* MoO₂Br₂ + SiH₄ → MoH(O)(SiH₃O)Br₂ (addition, gas phase): r²SCAN-D4//ωB97X-D3(BJ) (remark: not checked against measurements) reaction enthalpy at 298 K -35.3 kJ/mol
* gas-phase reaction Hf(OMe)4 + H2S → Hf(OMe)3(SH) + MeOH: PBE0-D3(BJ) (remark: not checked against measurements) reaction enthalpy at 298 K 27.2 kJ/mol, reaction entropy at 298 K and 1 bar 26 J/(mol K)
* protolytic elimination of HCl from TaCl₅ + HI to form TaCl₄I in the gas phase: r²SCAN-D4//ωB97X-D3(BJ) (remark: the same calculation in ωB97M-V missed its lab check on transition metals' reaction enthalpies) reaction enthalpy at 298 K 16.3 kJ/mol
* the gas-phase reaction ZrCl4 + H2S → ZrCl3(SH) + HCl: ωB97M-V//PBE0-D3(BJ) (remark: not checked against measurements) reaction enthalpy at 298 K 66.7 kJ/mol, Gibbs energy of reaction at 298 K and 1 bar 61 kJ/mol, Gibbs energy of reaction at 500 K and 1 bar 57 kJ/mol, Gibbs energy of reaction at 700 K and 1 bar 54 kJ/mol
* gas-phase reaction TiCp(NMe2)3 + SiH4 → TiCpH(NMe2)2 + SiH3(NMe2): r²SCAN-D4//PBE0-D3(BJ) (remark: not checked against measurements) reaction enthalpy at 298 K 41.7 kJ/mol
* reaction SiCl₄(g) + SiHCl₃(g) → Si₂Cl₆(g) + HCl(g): PW6B95-D3(BJ)//ωB97X-D3(BJ) (remark: not checked against measurements) reaction enthalpy at 298 K 87.1 kJ/mol
* the gas-phase reaction PH2Et → PH3 + C2H4: PBE0-D3(BJ) (remark: not checked against measurements) reaction enthalpy at 298 K 116.1 kJ/mol, reaction entropy at 298 K and 1 bar 140 J/(mol K)
* gas-phase reaction Al(CH3)2I → Al(CH2)I + CH4: ωB97M-V//PBE0-D3(BJ) (remark: not checked against measurements) reaction enthalpy at 298 K 288.9 kJ/mol
* gas-phase reaction GaH2(OSiMe3) → GaH + SiMe3(OH): ωB97M-V//PBE0-D3(BJ) (remark: not checked against measurements) reaction enthalpy at 298 K 134.2 kJ/mol, Gibbs energy of reaction at 298 K and 1 bar 93 kJ/mol, Gibbs energy of reaction at 500 K and 1 bar 63 kJ/mol, Gibbs energy of reaction at 700 K and 1 bar 33 kJ/mol
* the gas-phase ligand exchange Pt(CH3)2(cod) + SiH2Cl2 → Pt(CH3)(cod)Cl + SiH2ClCH3, cod: 1,5-cyclooctadiene: r²SCAN-D4//ωB97X-D3(BJ) (remark: not checked against measurements) reaction enthalpy at 298 K -36.1 kJ/mol
* gas-phase abstraction Ru(EtCp)(dmpd) + OH → Ru(cyclo[C(CH2CH2)CHCHCHCH])(dmpd) + H2O, dmpd: 2,4-dimethylpentadienyl: ωB97M-V//ωB97X-D3(BJ) (remark: this method missed its lab check on transition metals' reaction enthalpies) reaction enthalpy at 298 K -19.4 kJ/mol, Gibbs energy of reaction at 100 °C and 1 bar -20.0 kJ/mol, Gibbs energy of reaction at 200 °C and 1 bar -20.3 kJ/mol, Gibbs energy of reaction at 300 °C and 1 bar -20.7 kJ/mol, Gibbs energy of reaction at 400 °C and 1 bar -21.1 kJ/mol
* gas-phase reaction TeH(iPr) → TeH2 + propene: r²SCAN-D4//PBE0-D3(BJ) (remark: not checked against measurements) reaction enthalpy at 298 K 88.3 kJ/mol
* gas-phase reaction Ru(acac)2(CO)2 + H2 → RuH(acac)(CO)2 + Hacac, acac: acetylacetonato: CCSD(T)//PBE0-D3(BJ) (remark: not checked against measurements) reaction enthalpy at 298 K 59.5 kJ/mol
* gas-phase reaction Al(N(CH3)2)3 → Al(N(CH3)2)2 + N(CH3)2: optB88-vdW//PBE0-D3(BJ) (remark: not checked against measurements) reaction enthalpy at 298 K 361.0 kJ/mol
* the gas-phase reaction Ir(iPr-amd)(C2H4)2 + H2 → IrH(C2H4)2 + HiPr-amd, iPr-amd: N,N'-diisopropylacetamidinato: ωB97M-V//PBE0-D3(BJ) (remark: not checked against measurements) reaction enthalpy at 298 K 107.9 kJ/mol, Gibbs energy of reaction at 298 K and 1 bar 76 kJ/mol, Gibbs energy of reaction at 500 K and 1 bar 55 kJ/mol, Gibbs energy of reaction at 700 K and 1 bar 35 kJ/mol
* gas-phase reaction SiCl2I2 → SiCl2I + I: ωB97M(2)//PBE0-D3(BJ) reaction enthalpy at 298 K 294.1 kJ/mol
* gas-phase ligand exchange Rh(C2H4)2(acac) + AlH3 → RhH(C2H4)2 + AlH2(acac), acac: acetylacetonate: PW6B95-D3(BJ)//ωB97X-D3(BJ) (remark: not checked against measurements) reaction enthalpy at 298 K -129.4 kJ/mol
* metathesis reaction B(CH₃)₃ + BH₃ → BH(CH₃)₂ + BH₂CH₃ in the gas phase: ωB97M-V//ωB97X-D3(BJ) (remark: not checked against measurements) reaction enthalpy at 298 K -3.8 kJ/mol, Gibbs energy of reaction at 100 °C and 1 bar -15.2 kJ/mol, Gibbs energy of reaction at 200 °C and 1 bar -18.8 kJ/mol, Gibbs energy of reaction at 300 °C and 1 bar -22.4 kJ/mol, Gibbs energy of reaction at 400 °C and 1 bar -26.1 kJ/mol
* gas-phase reaction ZrCp(NMe2)3 + H2O → Zr(NMe2)3(OH) + CpH: ωB97M-V//PBE0-D3(BJ) (remark: not checked against measurements) reaction enthalpy at 298 K 26.8 kJ/mol, Gibbs energy of reaction at 298 K and 1 bar 7 kJ/mol, Gibbs energy of reaction at 500 K and 1 bar -6 kJ/mol, Gibbs energy of reaction at 700 K and 1 bar -18 kJ/mol
* gas-phase reaction AlCl2F → AlClF + Cl: rev-vdW-DF2//PBE0-D3(BJ) (remark: not checked against measurements) reaction enthalpy at 298 K 461.4 kJ/mol
* gas-phase reaction Pt(MeCp)HMe2 → Pt(MeCp)Me + CH4: r²SCAN-D4//PBE0-D3(BJ) (remark: not checked against measurements; a ground state's spin is unsure) reaction enthalpy at 298 K 101.1 kJ/mol
* the gas-phase reaction GeEtCl3 → GeHCl3 + C2H4: CCSD(T)//PBE0-D3(BJ) (remark: not checked against measurements) reaction enthalpy at 298 K 141.1 kJ/mol
* gas-phase reaction Al(CH3CH(CH2)CH3)2(dmap) → Al(CH3NCH2CH(CH3)O)(CH3CH(CH2)CH3)2 + CH3, dmap: 1-dimethylamino-2-propoxide: RPBE//PBE0-D3(BJ) (remark: not checked against measurements) reaction enthalpy at 298 K 240.8 kJ/mol
* gas-phase reaction AlHF2 → AlHF + F: r²SCAN+rVV10//PBE0-D3(BJ) (remark: not checked against measurements) reaction enthalpy at 298 K 649.4 kJ/mol